Q: What does ωB97X-D3(BJ) give for the reactant complex of the gas-phase reaction HfCpCl3 + Si(NH2)(OSiH3)3 → Hf(NHSi(OSiH3)3)CpCl2 + HCl (singlet; second reactant: a molecular model of an amino group on oxide; surface modeled: silicon oxynitride)?
A: The ΔS(298 K, 1 bar) relative to separated reactants is -268.5 J/(mol K), the Hf–O distance for the extra bond between the two reactants is 2.37 Å, the Mayer bond order of the additional Hf–O bond between the two reactants is 0.24 and the sum of Hirshfeld charges on the atoms of the first reactant is -0.15 e.

Q: What does ωB97X-D3(BJ) give for an intermediate of the gas-phase ligand exchange Ni(CH2CHCH2)Cp + Al(C2H5)3 → Ni(C2H5)Cp + Al(CH2CHCH2)(C2H5)2 (spin multiplicity 1, containing both the breaking and the forming bonds)?
A: The ΔS(298 K, 1 bar) relative to separated reactants is -211.8 J/(mol K), the Ni–Al distance for the extra bond between the two reactants is 2.75 Å, the Mayer bond order of the additional Ni–Al bond between the two reactants is 0.16 and the sum of Hirshfeld charges on the atoms of the first reactant is 0.07 e.

Task: estimate the ωB97X-D3(BJ) result for the reactant complex of the gas-phase abstraction Sc(Me-amd)3 + H → Sc(CH3NC(CH2)NCH3)(Me-amd)2 + H2 (doublet; Me-amd: N,N'-dimethylacetamidinate).
Answer: ΔS(298 K, 1 bar) relative to separated reactants -62.7 J/(mol K), sum of Hirshfeld charges on the atoms of the first reactant -0.02 e and net spin population on the first reactant fragment 0.15

Task: estimate the ωB97X-D3(BJ) result for the gas-phase reactant complex of ZnCl2 + (CH3)2NNH2 -> Zn(CH3N(CH3)NH)Cl + HCl (protolysis) (singlet spin state).
Answer: ΔS(298 K, 1 bar) relative to separated reactants -146.4 J/(mol K) and sum of Hirshfeld charges on the atoms of the first reactant -0.22 e

Q: What does ωB97X-D3(BJ) give for the Si(OCH2)(OCH3)3···HF complex in the exit channel of the gas-phase abstraction reaction between Si(OCH3)4 and atomic fluorine (S = 1/2)?
A: The ΔS(298 K, 1 bar) relative to separated reactants is -94.9 J/(mol K), the sum of Hirshfeld charges on the atoms of the first reactant is 0.27 e and the net spin population on the first reactant fragment is 1.00.

Task: estimate the ωB97X-D3(BJ) result for an intermediate of the ligand exchange MoF5 + Al(N(CH3)2)3 → Mo(N(CH3)2)F4 + Al(N(CH3)2)2F in the gas phase (multiplicity 2, with the old bond retained and the new bond formed).
Answer: ΔS(298 K, 1 bar) relative to separated reactants -198.5 J/(mol K), sum of Hirshfeld charges on the atoms of the first reactant -0.10 e and net spin population on the first reactant fragment 0.99

Task: estimate the ωB97X-D3(BJ) result for the product complex of the gas-phase ligand exchange WH3Cl2 + SiH4 → WH4Cl + SiH3Cl (doublet).
Answer: ΔS(298 K, 1 bar) relative to separated reactants -149.9 J/(mol K), W–Si distance for the extra bond between the two reactants 2.61 Å, Mayer bond order of the additional W–Si bond between the two reactants 0.59, W–H distance for the extra bond between the two reactants 1.74 Å, Mayer bond order of the additional W–H bond between the two reactants 0.57 and d(H–Si) of the shorter extra bond linking the two reactants 1.85 Å

Q: What does ωB97X-D3(BJ) give for the pre-reaction complex of the gas-phase protolysis HfFI3 + HF → HfF2I2 + HI (singlet spin state)?
A: The ΔS(298 K, 1 bar) relative to separated reactants is -122.2 J/(mol K) and the sum of Hirshfeld charges on the atoms of the first reactant is -0.11 e.

Q: What does ωB97X-D3(BJ) give for the product complex of the gas-phase protolysis Ta((CH3)3CN)(N(CH3)2)3 + CH3OH → Ta((CH3)3CN)(N(CH3)2)2(CH3O) + HN(CH3)2 (singlet spin state)?
A: The ΔS(298 K, 1 bar) relative to separated reactants is -170.8 J/(mol K) and the sum of Hirshfeld charges on the atoms of the first reactant is 0.11 e.

Q: What does ωB97X-D3(BJ) give for the reactant complex of the gas-phase oxidative addition MoHCp(CO)2 + SiH2Cl2 → MoH(SiH2Cl)CpCl(CO)2 (singlet spin state)?
A: The ΔS(298 K, 1 bar) relative to separated reactants is -187.5 J/(mol K), the Mo–H distance for the extra bond between the two reactants is 1.73 Å, the Mayer bond order of the additional Mo–H bond between the two reactants is 0.54, the C–H distance for the extra bond between the two reactants is 1.94 Å, the Mayer bond order of the additional C–H bond between the two reactants is 0.13 and the H–Si distance for the extra bond between the two reactants is 1.82 Å.

Task: estimate the ωB97X-D3(BJ) result for an intermediate in the gas-phase exchange of ligands between Rh(CH3)3F3 and Al(CH3)3 to give Rh(CH3)4F2 and Al(CH3)2F (doublet, whose only reacting bonds are the old Rh-F and the new Al-F) (remark: a species has a lower, rearranged form).
Answer: ΔS(298 K, 1 bar) relative to separated reactants -147.3 J/(mol K)

Q: What does ωB97X-D3(BJ) give for the pre-reaction complex of the gas-phase protonolysis Ti(N(CH3)2)4 + H2O2 → Ti(N(CH3)2)3(OOH) + HN(CH3)2 (singlet spin state)?
A: The ΔS(298 K, 1 bar) relative to separated reactants is -164.0 J/(mol K) and the sum of Hirshfeld charges on the atoms of the first reactant is 0.12 e.

Q: What does ωB97X-D3(BJ) give for the pre-reaction complex of the gas-phase protolysis TaCl2F3 + HCl → TaCl3F2 + HF (singlet spin state)?
A: The ΔS(298 K, 1 bar) relative to separated reactants is -126.4 J/(mol K) and the sum of Hirshfeld charges on the atoms of the first reactant is -0.22 e.

Q: What does ωB97X-D3(BJ) give for an intermediate in the gas-phase exchange of ligands between Nb(CH3)3F2 and Al(CH3)3 to give Nb(CH3)4F and Al(CH3)2F (spin multiplicity 1, containing both the breaking and the forming bonds)?
A: The ΔS(298 K, 1 bar) relative to separated reactants is -200.6 J/(mol K) and the sum of Hirshfeld charges on the atoms of the first reactant is 0.08 e.

Q: What does ωB97X-D3(BJ) give for the exit-channel complex of the gas-phase Ti(CH3)Cl3 + SiH2Cl2 → Ti(SiHCl2)(CH3)Cl2 + HCl silylation (singlet spin state)?
A: The ΔS(298 K, 1 bar) relative to separated reactants is -158.6 J/(mol K), the C–Si distance for the extra bond between the two reactants is 2.62 Å, the Mayer bond order of the additional C–Si bond between the two reactants is 0.15 and the sum of Hirshfeld charges on the atoms of the first reactant is -0.03 e.

Task: estimate the ωB97X-D3(BJ) result for the pre-reaction complex of the gas-phase protolysis ScCl3 + HBr → ScBrCl2 + HCl (singlet spin state).
Answer: ΔS(298 K, 1 bar) relative to separated reactants -113.7 J/(mol K) and sum of Hirshfeld charges on the atoms of the first reactant -0.31 e